Calculated properties

With r2SCAN+U, we obtain for monoclinic PuTiO$_3$Cl [C2/m] a sizes of spin moments (with spin-orbit coupling, Pu) of 4.13 μB and a net spin moment (with spin-orbit coupling) of 4.85 μB per formula unit.
With r2SCAN+rVV10, we obtain for monoclinic K$_2$PaTe$_3$ [C2/m] a sizes of spin moments (with spin-orbit coupling, Pa) of 0.98 μB.
Calculations on triclinic LiWCl$_6$ [P1] with r2SCAN+U+rVV10 yield a sizes of spin moments (with spin-orbit coupling, W) of 0.59 μB and a net spin moment (with spin-orbit coupling) of 0.48 μB per formula unit.
Calculations on monoclinic W(PO$_4$)F [C2/c] with r2SCAN+U yield a sizes of spin moments (with spin-orbit coupling, W) of 0.94 μB.